cubic Ta6PtAl (space group Pm-3) (lattice fixed to that of Mo6PtAl) was studied in DFT-PBE, where its density of states within about 0.2 eV of the Fermi level equals 1.131 states/eV per atom.

Within DFT-PBEsol, monoclinic In3Al2As4Sb (space group Cm) is found to have a lattice constant a of 22.03 Å, a lattice constant b of 4.256 Å, a lattice constant c of 6.010 Å, a density of 5.019 g/cm³, a mean distance to the nearest neighbour of 2.542 Å and a β of the conventional cell of 105.6 °.

monoclinic Sn4S7Se (space group Cm) (-3% isotropic strain within the (100) plane) was studied in SevenNet-l3i5+D3(BJ) (machine-learned potential), where its volume equals 22.2 Å³ per atom.

Within DFT (LDA), monoclinic Ni3Cu3Sn2 (space group Pm) (-1.5% isotropic strain within the (001) plane) is found to have a volume of 12.5 Å³ per atom.

trigonal Mg3Cd3S5Se (space group P3m1) (under +2.25% shear between [1-100] and [11-20]) was studied in SevenNet-l3i5 (machine-learned potential), where its energy relative to the unstrained cell equals 0.636 meV/atom and its shear stress equals 0.359 GPa.

cubic In4Se3S (space group Pm-3m) ([111] axis strained uniaxially by +3%) was studied in DFT-PBEsol, where its volume equals 24.0 Å³ per atom.

Within PET-MAD-S 1.6 (machine-learned potential), BePbAs2 (space group R3m) is found to have a shear modulus (Hill average) of 34.39 GPa, a Young's modulus (Hill average) of 85.89 GPa, an elastic constant C11 of 105.4 GPa, an elastic constant C12 of 29.91 GPa, an elastic constant C13 of 29.73 GPa and an elastic constant C33 of 124.4 GPa.

triclinic In2Ga4ScAlSe12 (space group P1) ((010) biaxial strain, ε∥ = +1.5%, ε⊥ = 0) was studied in DFT-PBE (remark: doubtful: it includes the strain energy of another functional's geometry), where its energy relative to the unstrained cell equals -10.81 meV/atom.

orthorhombic Ta5NbN6 (space group Pmm2) was studied in PET-OMAD-S (machine-learned potential), where its shear modulus (Hill average) equals 199.0 GPa, its Young's modulus (Hill average) equals 492.4 GPa, its Poisson's ratio (Hill average) equals 0.237, its longitudinal speed of sound in a polycrystal equals 6.408 km/s, its transverse speed of sound in a polycrystal equals 3.761 km/s and its elastic Debye temperature equals 564.4 K.

orthorhombic Ni2AuSn (space group Cmcm) was studied in DFT-PBE, where its density of states within about 0.2 eV of the Fermi level equals 0.529 states/eV per atom.

Within optB88-vdW, cubic TiC is found to have a density of states within about 0.2 eV of the Fermi level of 0.148 states/eV per atom.

Within RPBE, SrVO3 (space group Pm-3m) (on the lattice of SrMoO3) is found to have a density of states within about 0.2 eV of the Fermi level of 0.384 states/eV per atom, a spin polarisation near the Fermi level of 73.65 % and a largest spin moment on one atom of 0.977 μB.

Within WC, NaCl-type LaTe is found to have a density of states within about 0.2 eV of the Fermi level of 0.682 states/eV per atom and a mean Fermi velocity of 6.526 10⁵ m/s.

Within PBE0@PBE, monoclinic NaLiC2 (space group C2/c) (-1.5% isotropic strain within the (001) plane) is found to have a calculated smallest direct gap of 5.577 eV.

trigonal BaSiCO (space group P3m1) was studied in DFT (LDA), where its density of states within about 0.2 eV of the Fermi level equals 0.816 states/eV per atom and its mean Fermi velocity equals 2.368 10⁵ m/s.

Within rev-vdW-DF2, Sn3Ge2C (space group P3m1) is found to have a calculated band gap of 0.00 eV.